DFT results

With r²SCAN, we obtain for an H atom (neighbours In at 2.28 Å (which has 5 O); nearest O at 1.90 and 2.48 Å) with the most spin in its sphere at an O vacancy holding two H (charge +1; as two H on metals; the missing O was bonded to 2 In and 1 Ga; nearest metals Ga at 1.7 Å, In at 2.0 Å, In at 2.4 Å, Ga at 3.3 Å and Zn at 3.9 Å) in InGaZnO₄ in a low-density amorphous state at 4.75 g/cm³ (remark: a learned potential made the glass; the structure isn't a minimum in HSE06; this form is never the stable one in HSE06) a s-like net spin within the atom's PAW radius of 0.282 electrons.

With r²SCAN+rVV10, we obtain for the etch step (*Ge)2GeCl2 + Cl(g) → (*Ge)GeCl3 + *Ge• (Cl• breaking the Ge-Ge back bond; once the site has reacted with 1 Cl2) on Ge(100)(2×1)-Cl, one Cl atop each dimer atom (lateral cell area of 1.28 nm²) (remark: includes the strain of a crowded layer; the path was followed in a higher electronic state) a r(Ge–Cl) for the newly formed bond, product of 2.16 Å.

Calculations on the reaction Al(CH3)2(Cp)* → Al(CH3)2* + (Cp)* on Al-terminated γ-TiAl(110) with rev-vdW-DF2 (remark: this method missed its lab check; only an estimate, as no saddle converged; further bonds break past the saddle) yield an ETS − EIS, with the adsorbed reactant as initial state of 0.35 eV and a saddle-point energy with respect to the gaseous reactant of -0.78 eV.

With harmonic transition-state theory on RPBE//rev-vdW-DF2, we obtain for the reaction CH2C(C)CH* + O* → CH2C(C)C* + OH* on Ru(0001) a log10 of the forward rate constant in s⁻¹ at 200 °C, per site at unit coverages of -5.8, a log10 of the forward rate constant in s⁻¹ at 300 °C, per site at unit coverages of -2.4, a log10 of the forward rate constant in s⁻¹ at 400 °C, per site at unit coverages of 0.0 and a log10 of the site-normalized backward rate constant in s⁻¹ at unit coverages, 300 °C of 5.6.

With B2GP-PLYP-D3(BJ)//ωB97X-D3(BJ), we obtain for gaseous MoOCl⁻ (triplet, anion of: chlorooxomolybdenum) (remark: the singlet is spin-contaminated, so the true gap is probably about twice this; a ground state's spin is unsure) an electronic energy difference (singlet minus triplet) of 0.30 eV.

Calculations on gaseous AsMe2(iPr) with PBE0-D3(BJ) yield a smallest As-C interatomic distance, central atom to ligand of 1.964 Å, a d_max(As-C), center to ligand of 1.983 Å, a partial charge on the central As from IAO population analysis of 0.53 e and a q_Bader(As), central atom of 0.87 e.

With optB88-vdW//r²SCAN+rVV10, we obtain for trichloro(cyclopentadienyl)hafnium adsorbed on a full inhibitor layer of aniline (bound by aniline → C6H6N* + ½ H2; 2.0 per nm²) on clean W(110) (lateral cell area: 1.48 nm²) (remark: not checked against measurements; the adsorbed precursor has a lower state, perhaps behind a barrier) a non-dissociative adsorption energy (negative if bound) of -0.84 eV.

Calculations on an interstitial H atom close to the interface of HfO₂/SiO₂ with Si₀.₇₅Ge₀.₂₅(001) pseudomorphically strained to Si (1.6 Å into the amorphous SiO2 from interface 4, the lower (001) face of Si0.75Ge0.25 against SiO2, bonded to 1 O at charge +1, bonded to 1 Si at charge -1) with HSE06 (remark: one site in one model; the H stays a proton, with its electrons on the stack's own atoms) yield a M_tot (spin) for charge state 0 of 1 μ_B, a d(H–O), shortest bond of the H atom, q = 0 of 0.969 Å, an IAO charge of the H atom, charge state 0 of 0.40 e and a highest Hirshfeld atomic spin density, on Si, q = 0 of 0.51 μ_B.

Calculations on the gas-phase dissociative electron attachment e⁻ + MoCp(CO)2(NO) → MoCp(CO)2⁻ + NO with r²SCAN-D4//ωB97X-D3(BJ) (remark: not checked against measurements) yield a thermochemical threshold at 0 K of 2.14 eV.

Calculations on the Σ27 (115)[1-10] symmetric tilt grain boundary in diamond-cubic C with PBEsol (remark: not checked against measurements; a lower structure may exist) yield a GB energy of 2.597 J m⁻².

With PBEsol, we obtain for the (7 1̄ 1) surface plane of cubic Rh (Fm3̄m, No. 225) (off-cut from (100), not reconstructed) (remark: not checked against measurements) a workfunction of 5.1 eV.

With r²SCAN+rVV10, we obtain for a Br atom (bonded to Ti, and to Ru of the surface; one of 4 alike) of intact adsorbed TiBr4 on bare RuAl(110) surface (adsorbate coverage of 1.00 per nm²) (remark: partly dissociated, with a bond stretched by over 18%; at best metastable, as a reacted form is lower) a bond distance R(Br–Ti) of 2.56 Å, a d(Br–Ru_surf) of 2.61 Å and a height above the topmost non-hydrogen atom of the adsorbate-free surface of 2.7 Å.

Calculations on neutral aqueous hydrolysis of Si(GeH₃)(OH)₂–GeH₃ (a cluster mimicking SiGe) at the Si–Ge bond (associative pathway in pure water, 3 extra explicit H2O) with LC-ωPBE-D3(BJ)/SMD//B3LYP-D4 (remark: this method missed its lab check; ωB97M-V's barriers for Ge and SiGe are far above those from measured etch rates) yield a ΔG‡(25 °C, largest rise from reactants or any earlier minimum) of 92.3 kJ/mol and a log10 k (Eyring, per bond, k in s⁻¹, 25 °C, pure water) of -3.4.

Calculations on NaLi5Sn4 (R3m) with r²SCAN yield an a_hex of 4.955 Å and a hexagonal lattice constant c of 31.436 Å.

With PBE0-D3(BJ)//ωB97X-D3(BJ), we obtain for gaseous HfI⁺ (singlet, cation of: hafnium monoiodide) a S–T gap E_triplet − E_singlet (without ZPVE) of 0.11 eV.

With transition-state theory on rev-vdW-DF2//r²SCAN+rVV10, we obtain for the reaction Mo(PhEt)2 → C16H19Mo* + H* (by C-H scission; Mo(PhEt)2 = bis(ethylbenzene)molybdenum) at a full inhibitor layer of (dimethylamino)trimethylsilane (bound by SiMe3(NMe2) → SiC5H14N* + ½ H2; 2.0 per nm²), less one molecule per cell, on clean Mo(110) (lateral cell area 1.54 nm², under 10 Pa of gas) (remark: not checked against measurements; with estimated vibrations) an Arrhenius activation energy of the reaction from the adsorbed state at 250 °C of 0.13 eV, a log10 of the forward rate constant from the adsorbed state (s⁻¹) at 250 °C of 11.9 and a log10(k_rev/s⁻¹) at 250 °C of 9.9.

With r²SCAN+rVV10, we obtain for the reaction OH* + EtSH → SEt* + H2O (EtSH = ethanethiol) on amorphous Al₂O₃ surface with an OH density of 7.2 nm⁻² (lateral cell area: 1.11 nm²) (remark: an unconfirmed saddle; one patch of a glass that a learned potential made; other bonds change too; the slab has a lower form) a H–O separation at the saddle point for the bond that forms of 1.10 Å, an Al–S separation at the saddle point for the bond that forms of 2.60 Å, a S–H separation at the saddle point for the bond that breaks of 1.79 Å and a lower limit on the imaginary-mode wavenumber at the TS of 61 cm^-1.

Calculations on aniline adsorbed on hydroxylated hexagonal La2O3(0001), with 10.0 OH per nm² (1.20 nm² cell, gas at 10 Pa) with transition-state theory on rev-vdW-DF2//r²SCAN+rVV10 (remark: not checked against measurements; includes a rearrangement of the surface; the slab has a lower form; the surface has many forms, and lower ones may exist) yield a base-10 logarithm of the equilibrium fractional coverage of the intact adsorbate at 250 °C, without reactions of -5.6.

Calculations on the transition structure of the gas-phase HfI₄ + Si(OH)(OSiH₃)₃ → Hf(OSi(OSiH₃)₃)I3 + HI reaction (singlet path; second reactant: a molecular model of a lone silanol; surface modeled: silica) with ωB97X-D3(BJ) (remark: another of the model's groups binds in the highest saddle, which may lie too low) yield a forming H–I bond length of 1.73 Å and a Mayer bond order of the incipient H···I bond of 0.72.

With scalar-relativistic r²SCAN, we obtain for an isolated neutral Ar–Lu atom pair (lowest state found, positive when the dipole vector (− to +) points toward Lu) a permanent dipole moment (PDM) at R = 3.5 Å of -0.69 D.

With transition-state theory on optB88-vdW//r²SCAN+rVV10, we obtain for the reaction O-H* + GaMe3 → O-GaMe2* + CH4 (GaMe3 = trimethylgallium) on amorphous SiO2 with 4.1 OH per nm² (1.45 nm² cell, gas at 10 Pa) (remark: r2SCAN+rVV10 missed its lab check on sticking probabilities; one patch of a glass that a learned potential made; the slab has a lower form) a log10(net TOF / s⁻¹) at 150 °C, without competing reactions of 4.3, a log10(net TOF / s⁻¹) at 250 °C, without competing reactions of 3.6, a log10(net TOF / s⁻¹) at 350 °C, without competing reactions of 2.9 and a log10(net TOF / s⁻¹) at 450 °C, without competing reactions of 2.4.

With RPBE//r²SCAN+rVV10, we obtain for the reaction Ga* + 3 F* + HNMe2(g) → Ga vacancy + GaF2(NMe2)(g) + HF(g) at a top Ga atom (originally bonded to 5 F) on GaF₃(011̄2) surface at its five-coordinated site (lateral cell area of 2.01 nm²) (remark: r2SCAN+rVV10 missed its lab check on which materials etch) a ΔE_rxn per atom removed (overall reaction) of 2.60 eV.

With HSE06, we obtain for F on O's site in amorphous In-Ga-Zn oxide (In:Ga:Zn = 1:2:1) (at an O site originally bonded to Ga at 1.95 Å, Ga at 1.98 Å, Zn at 2.03 Å, In at 2.16 Å) (remark: a learned potential made the glass; not checked against measurements; one site in one model; includes a lasting rearrangement of the glass) a reaction energy for filling the oxygen vacancy with ½F₂ (charge state 0 → +1, Fermi level at the CBM, negative if favorable) of -4.32 eV and a reaction energy for filling the oxygen vacancy with ½F₂ (charge state +2 → +1, Fermi level at the CBM, negative if favorable) of -4.75 eV.

Calculations on the aqueous oxidation of the Si-C bond of Si(OH)3-CH3 (a cluster model of a low-k organosilicate) by peracetic acid (3 further explicit waters, etchant at 1 mol/L, an alternative to the lowest path found, multistep oxidation) with PBE0-D3(BJ)/SMD//B3LYP-D4 (remark: this method missed its lab check; a structure keeps a stray imaginary mode) yield a ΔG‡(25 °C, largest rise from reactants or any earlier minimum) of 146.0 kJ/mol.